Calculated properties

## CoGe4Ni3 (#11)
r²SCAN results
volume per atom: 13.2 Å3/atom

## Ag8Ba16O32PrSc7 (#139)
r²SCAN results
ΔHf: -2.68 eV per atom

## Cd8Hg3Se12Zr (#1)
HSE results
calculated band gap Eg: 0.00 eV

## AlCu2InSSe3 (#1)
an optimally tuned hybrid (PBE-based) results
optimally tuned short-range exact-exchange fraction: 26.1 %
spatial spread of the Wannier orbital on which the hybrid functional is tuned: 4.30 Å²

## C2CrTi (#194)
r2SCAN+rVV10 results
mass density: 5.69 g/cm³
energy above the convex hull of competing phases: 55 meV atom⁻¹
cohesive energy per atom: 6.49 eV per atom
electronic density of states at the Fermi level N(EF): 0.08 per eV per atom

## cotunnite-type PbBr2 (Pnma)
r2SCAN+rVV10 results
mass density: 6.71 g/cm³
energy above the convex hull of competing phases: -392 meV atom⁻¹
cohesive energy per atom: 3.06 eV per atom
expt.: density 6.7 g/cm³, cohesive energy 166.3 kcal/mol, or 2.404 eV per atom

## O3SiSr (#2)
r2SCAN (on a learned potential's structures, which DFT didn't relax again where its forces were small, with any size correction from that potential's own relaxations) results
remark: here with no correction for the supercell's size
Em (H_i, 3D): 0.705 eV

## ZrWAl6 (C2/m)
r²SCAN results
mass density: 5.68 g/cm³
energy above the convex hull of competing phases: 27 meV atom⁻¹
cohesive energy per atom: 4.74 eV per atom
electronic density of states at the Fermi level N(EF): 0.18 per eV per atom